{"compound": "HgMgS2", "space_group": "#115", "system": "keeping the CdHgS2 lattice", "method": "DFT (LDA)", "direction-averaged hole mass m_h (harmonic mean) [mₑ]": 0.278}
{"compound": "Mo3CB2", "space_group": "Amm2", "method": "DFT-r2SCAN", "atomic volume [Å³ per atom]": 11.0}